Simulation summary

An O atom (bonded to 1 In, 1 Ga and 2 Zn; to 1 Ga and 2 Zn without the defect; 2.73 Å from the defect) at an O vacancy holding one H (charge +1; as H on metal; the missing O was bonded to 2 In and 2 Zn; nearest metals In at 1.9 Å, Zn at 2.0 Å, Zn at 2.4 Å, In at 2.6 Å and Ga at 3.5 Å) in amorphous indium gallium zinc oxide with an atomic ratio of In:Ga:Zn = 5:1:3 was studied in HSE06 on r2SCAN geometries (remark: such values missed their lab check; a learned potential made the glass), where its ¹⁷O QCC (C_Q) equals 2.56 MHz.
Within HSE06 on r2SCAN geometries, ruthenium interstitial in amorphous SrTiO3 (Fermi level at the middle of the band gap) (remark: not checked against measurements; a learned potential made the glass) is found to have a most stable charge state of 2 e.
interstitial F in amorphous In-Ga-Zn-O with an In:Ga:Zn atomic ratio of 1:1:4 (E_F = E_CBM, μ = ½E(F2)) was studied in HSE06 (relaxed in HSE06) (remark: a learned potential made the glass; not checked against measurements), where its SD of E_form over sites (charge state -1) equals 0.23 eV.
Within LC-ωPBE-D3(BJ)/SMD//B3LYP-D4, attack of H2O2 on the oxidized tin nitride surface model Sn(OH)3-NHSn(OH)3 in water that cleaves Sn–N and leaves O–O intact (1 M etchant, 3 more waters treated explicitly, bond from the metal to the incoming group forms first) (remark: this method missed its lab check; includes the metal's uptake of water; the metal may hold too few waters; forms with a further bridge, which can be much lower, were left out) is found to have a G_rel of the Sn–O bond-forming, H-transfer transition state TS1 (25 °C, zero at separated reactants) of -68.6 kJ/mol, a Gibbs free energy change from the separated reactants to the bond-intact intermediate bearing a new non-water ligand on the metal center at 25 °C of -86.2 kJ/mol, a G(TS2) − G(separated reactants) for Sn–N bond breaking with H transfer at 25 °C of -27.2 kJ/mol and a product-complex free energy at 25 °C, referenced to the free reactants of -100.8 kJ/mol.
A C atom (bonded to 3 H and C) of intact adsorbed EtSH on bare, unpassivated amorphous Al2O3 (adsorption density 0.90 nm⁻²) was studied in r2SCAN on r2SCAN+rVV10 geometries (remark: one small patch, and a learned potential made the glass; at best metastable, as a reacted form is lower), where its initial-state Bader charge of C (no core hole) equals 0.00 e, its atoms-in-molecules (AIM) charge on C with the core vacancy present and its charge counted equals -1.14 e and its Bader electrons gained by the adsorbate upon core-hole creation (overestimates the charge transfer) equals 0.08.
A surface In atom (bonded to 5 O, and to Cl of the adsorbate; 0.9 Å below the adsorbate-free surface's top heavy atom; one of 2 alike) beside reacted Cl2 (split into Cl (on O) and Cl (on In)) on bixbyite In2O3 exposing an adsorbate-free (111) plane (adsorption density 0.56 nm⁻²) was studied in PBEsol ΔSCF on r2SCAN+rVV10 geometries (remark: its lab check passed, but had no case like this; its calibration, in a metal, may not carry over; other products may be lower), where its In 3d5/2 BE (vs. E_vac of the adsorbate-free surface, one-point calibration to experiment) equals 449.51 eV.
A Zn atom (bonded to 4 O; 3.42 Å from the defect) at interstitial H (charge -1; as H on metal; nearest metals Ga at 1.5 Å, Zn at 2.8 Å, Zn at 2.9 Å, Ga at 3.1 Å and Ga at 3.2 Å) in amorphous Ga-Zn oxide (Ga:Zn = 1:1) was studied in HSE06 on r2SCAN geometries (remark: such values missed their lab check; a learned potential made the glass; usually not the lowest form at this charge; the sign means little, as η is near 1), where its ⁶⁷Zn quadrupole coupling constant (C_Q) equals -14.3 MHz.
gaseous Si(OH)3 (name: trihydroxosilicon) was studied in binary-encounter-Bethe (BEB) theory on Hartree-Fock orbitals with an ωB97M-V threshold (remark: this method missed its lab check), where its peak electron-impact TICS equals 7.79 Å².
Within BEEF-vdW on rev-vdW-DF2 geometries, an ordered monolayer of the alcohol C8H18O (R-OH → RO* + H*, R = octyl, H* on a surface anion) on bare rutile GeO2(110) (3.74 molecules per nm², 2 per cell) (remark: this kind of calculation missed its lab check; sensitive to the slab's thickness; such changes were mostly too negative; protons moved, so the layer isn't quite the equation's product) is found to have a work function shift ΔΦ on coating (vacuum-level step, excluding band bending) of -2.28 eV.
Within HSE06 on r2SCAN geometries, Pb-substituted 4H-SiC (P63mc, 6.25% of Si atoms replaced, dopant density 3.0×10²¹ cm⁻³) (dopants: neutral and periodic, site: hexagonal, neighbors: 4 C, lattice: undoped r2SCAN, site symmetry: 3m, SOC: off) (remark: not checked against measurements; another form is close in energy, and other methods may prefer it; the valence band edge is ill-defined) is found to have a doping-induced shift of the lowest VBM-derived level of -0.374 eV, a lowest-sublevel spectral weight of the split valence band edge E_v of 42 %, an energy shift upon doping of the second-lowest component of the split valence band maximum of 0.330 eV and a weight of the second-lowest split VBM level in the spectral function of 49 %.
A substitutional vanadium impurity at the Zr site in monoclinic zirconia (space group P21/c) (charge +2, spin 1/2, about C1 symmetry, nucleus: V with 6 O at 1.71 to 2.35 Å, part of the defect, 2.86 Å from the atom with the most spin) was studied in HSE06 hybrid DFT (remark: transition-metal guests' couplings missed their lab check; a lower, rearranged state exists), where its A_iso(⁵¹V) equals -3.95 MHz and its vanadium-51 axial hyperfine parameter b (with A∥ = a + 2b) equals 0.94 MHz.
Within GGA-PBEsol, the band of the O-H stretch of hydrogen-bonded OH bonded to Si (one mode per cell) at the reacting site after the step O-H* + O-MoOCl3* → (O)2MoOCl2* + HCl (earlier: MoOCl4 binds at O-H and loses Cl as HCl) on a-SiO2 (4.1 OH/nm²) (lateral cell size 1.5 nm²) (remark: such values missed their lab check in r2SCAN+rVV10; one small patch, and a learned potential made the glass; another conformer than in r2SCAN+rVV10; the product may have lower forms) is found to have a harmonic normal-mode frequency of 3267 1/cm.
a single F atom adsorbed on a free-standing 2H-MoS2 monolayer at +4% biaxial strain was studied in r2SCAN+rVV10 + SOC (remark: a shallow level, mostly set by the cell's size; such values missed their lab check), where its trap level E_t − E_v (+/0) equals 0.42 eV, its trap depth E_c − E_t (+/0) equals 0.46 eV and its vacuum-referenced (+1/0) charge transition level equals -5.48 eV.
Within r2SCAN meta-GGA, (110) cleavage of cubic cobalt monosilicide (space group P213) (B20-type, cleaved between planes 0.39 Å apart, both surfaces Si terminated) is found to have a broken-bond density of 81.1 per nm² and a longitudinal elastic constant normal to the plane of 426 GPa.
crystalline InP (F-43m) containing 6.25 Tl_In impurities per hundred In sites (1.2×10²¹ cm⁻³) (periodically repeated neutral impurity, at the pure host's r2SCAN+rVV10 lattice constants, SOC not included) was studied in TASK on r2SCAN geometries (remark: not checked against measurements), where its scattering potential of the dopant for conduction electrons (product of cell volume and r.m.s. matrix element, wave vector change 1.07 Å⁻¹, 0.81 eV from the band edge) equals 85 eV Å³.
Within r2SCAN meta-GGA, a Zn atom (bonded to 4 O at 1.96 to 2.04 Å) in amorphous Ga-Zn mixed oxide with a molar Ga-to-Zn ratio of 1:5 (defect-free quenched configuration #7) (remark: such values missed their lab check; a learned potential made the glass) is found to have a ⁶⁷Zn quadrupole coupling constant (C_Q) of 16.4 MHz and an EFG tensor asymmetry of 0.70.
Within ωB97M-V/SMD//B3LYP-D4 with 12 explicit outer waters and a learned potential's vibrations, the aqueous conversion of [Mo(C4H4O6)(H2O)3]⁺ (octahedral, quartet, ligand bound by 1 alcohol OH and 2 carboxyl O, protonated at alcohol O and coordinated alcohol O) to [Mo(C4H4O6)(H2O)4]⁺ (octahedral, quartet, ligand bound by 1 alcohol O and 1 carboxyl O, protonated at alcohol O and carboxyl O) (balanced by liquid water; ligand, in any protonation state: L-tartrate) (remark: not checked against measurements; unsure by about 10 kJ/mol) is found to have a standard Gibbs energy difference (products − reactants) at 25 °C of 8.0 kJ/mol.
Within TASK, N_O with added H near the a-HfO2/a-InGa3Zn2O8 interface (0.6 angstroms inside the InGa3Zn2O8 (amorphous) from interface 1) (remark: one site in one model; shallow levels aren't counted; the passivant doesn't stay bonded at the defect; includes a wider rearrangement of the stack; a more oxidized form may be more stable) is found to have a stable charge state at the a-InGa3Zn2O8 VBM of 6 e and a stable charge state at the CBM of amorphous InGa3Zn2O8 of 0.00 e.
One impact of a neutral 50 eV Ar atom on bare W(110) slab (incidence angle 75° from the surface normal, impact parameters 1.83 and 1.43 Å to two top-layer W atoms, slab at 0 K, depth measured from the topmost host atom, positive inward) was studied in r2SCAN molecular dynamics (remark: one trajectory, not a mean), where its distance from the impinging particle to its closest neighbor after 25.9 fs of simulation time equals 3.25 Å, its distance from the impinging particle to its closest neighbor after 30.1 fs of simulation time equals 3.19 Å, its distance from the impinging particle to its closest neighbor after 63.9 fs of simulation time equals 2.18 Å, its distance from the impinging particle to its closest neighbor after 78.6 fs of simulation time equals 2.03 Å, its distance from the impinging particle to its closest neighbor after 89.9 fs of simulation time equals 2.52 Å and its distance from the impinging particle to its closest neighbor after 119.6 fs of simulation time equals 3.03 Å.
phosphorus diffusing along a symmetric Σ3 (111)[1-10] tilt boundary in FCC iridium was studied in RPBE (remark: the same calculation in r2SCAN missed its lab check), where its segregation energy referenced to the solute's lowest-energy site in bulk Ir (negative values favor segregation) equals -0.18 eV.
Within r2SCAN ΔSCF on r2SCAN+rVV10 geometries, a surface Si atom (bonded to 3 N, and to C of the adsorbate; 0.2 Å below the adsorbate-free surface's top heavy atom) beside intact adsorbed AlMe2(OiPr) on bare β-Si3N4(0001) (coverage 0.67 per nm²) (remark: its lab check passed, but had no case like this; the surface is metastable, as it has a lower form; at best metastable, as a reacted form is lower) is found to have a Si 2p3/2 BE (vs. E_vac of the adsorbate-free surface, one-point calibration to experiment) of 106.45 eV, a Si 2p3/2 CLS relative to the substrate component of -0.36 eV, an initial-state term of ΔE_B(Si 2p3/2) relative to the substrate line of -0.38 eV and a final-state contribution to the Si 2p3/2 core-level shift relative to the substrate peak of 0.02 eV.
Zn_Ga-V_Ga in α-gallium nitride (charge -1, spin 3/2, about C1 symmetry, nucleus: Ga with 4 N at 1.93 to 1.95 Å, 5.16 Å from the atom with the most spin) was studied in PBEsol on HSE06 geometries (remark: the isotropic part lacks core polarization), where its isotropic hyperfine parameter a(⁶⁹Ga) equals -28.1 MHz and its axial hyperfine coupling constant b of ⁶⁹Ga (with A∥ = a + 2b) equals 1.05 MHz.
Al(EtCp) adsorbed on Al-terminated NiAl(100) was studied in r2SCAN+rVV10//rev-vdW-DF2 (remark: the same calculation in rev-vdW-DF2 missed its lab check; an adsorbate's ring lies on the surface, and has nearly left its metal), where its adsorption energy ΔE_ads (exothermic negative) equals -2.84 eV and its formation energy referenced to solid Al and gas-phase CH4 and H2 equals 6.21 eV.
Within r2SCAN+rVV10, a bilayer of SnSSe (S-Sn-Se from the bottom) on GaSe with its upper layer shifted 5/6 of the cell's long diagonal from AbbA AcB stacking (A/B/C positions listed from the lowest plane, anions capitalized, commensurate cell from straining to a common lattice, AbbA BaC is at 1/3) (remark: not checked against measurements) is found to have a total energy minus that of the AbbA BaC structure of 47.25 meV per unit cell, an interlayer distance between facing atomic planes of 3.566 Å and a Δφ (electrostatic potential in vacuum, above minus below) of 264.5 mV.
Within GGA-PBEsol, one molybdenum atom adsorbed on a 1T-phase PtSe2 monolayer (remark: the same calculation in r2SCAN+rVV10 missed its lab check on barriers; the adatom is metastable, as it's lower once it enters or rearranges the surface; it may sink or react before it hops; assumes that the spin changes freely along the path) is found to have an E_d (hopping, easiest direction) of 1.089 eV.
The etch step *YF2 + *O + HF(g) + HF(g) → *YF2-F + *O-H + HF(g) (HF splitting its H-F bond over YF2 and O, with a second HF as the proton's relay) on fluorinated bixbyite Y2O3(111) surface with 3.1 bridging F/nm² (periodic slab with a lateral area of 1.94 nm²) was studied in r2SCAN+rVV10, where its ZPE(separated products) − ZPE(separated reactants) equals 0.10 eV.
Ir on Ga's site in zinc-blende GaAs (space group F-43m) (neutral, 1e20 defects/cm³, 300 K, relaxation-time approximation) was studied in r2SCAN + T-matrix and Boltzmann transport (remark: this method missed its lab check; rough, as its electronic state depends on the k-points; rough, as its distortion may be an artifact of one k-point), where its frequency below which phonons contribute 50% of κ_L equals 2.5 THz and its phonon mean free path ℓ at which the normalised accumulated κ is 50% equals 45 nm.
an SnS-type monolayer of GeS (at -2% biaxial strain, in a form that is relaxed from a start with the two planes slid opposite ways, and the metals close together between the chalcogens, on the polar form's lattice) was studied in GGA-PBEsol (remark: not checked against measurements; the gap closes, so it's sensitive to the k-mesh), where its total energy minus that of the polar form equals 85.93 meV per 4-atom cell.
Within ωB97M-V//ωB97X-D3(BJ), the gas-phase proton-transfer reaction AlH(C2H5)2 + H2 → AlH2(C2H5) + C2H6 is found to have an enthalpy change from reactants to products at 298 K of -21.7 kJ/mol, a ΔG_r at 1 bar and 100 °C of -32.1 kJ/mol, a ΔG_r at 1 bar and 200 °C of -35.0 kJ/mol, a ΔG_r at 1 bar and 300 °C of -37.5 kJ/mol and a ΔG_r at 1 bar and 400 °C of -39.9 kJ/mol.
Within RPBE on rescaled r2SCAN geometries, Cl_i in hexagonal zirconium diboride (space group P6/mmm) (P_HCl = P_H2 = 1 bar, solid solution only, compounds not considered) (remark: not checked against measurements) is found to have a common logarithm of the equilibrium Cl-to-host atom ratio in solid solution at 100 °C of -168.0, a common logarithm of the equilibrium Cl-to-host atom ratio in solid solution at 400 °C of -95.6 and a common logarithm of the equilibrium Cl-to-host atom ratio in solid solution at 800 °C of -61.9.
Within rev-vdW-DF2//r2SCAN+rVV10, the reaction Zr(NMe2)3* + F* + Ga(NMe2)3(g) → Zr(NMe2)4* + GaF(NMe2)2(g) at a top Zr atom (originally bonded to 6 F) on β-ZrF4(-111) surface (lateral cell area of 1.80 nm²) (remark: not checked against measurements; a state may be metastable) is found to have a reaction energy of ligand uptake of 0.50 eV.
Within ωB97M-V/C-PCM//B3LYP-D4, the cleavage of the W–O bond by aqueous OH⁻ in the WO2(OH)-OWO2OH cluster model of WO3 (hydrolysis in 1 M etchant with 3 extra explicit solvent waters) (remark: this method missed its lab check; includes the metal's uptake of water; the metal may hold too few waters; forms with a further bridge, which can be much lower, were left out) is found to have a product-complex free energy at 25 °C, referenced to the free reactants of -130.2 kJ/mol.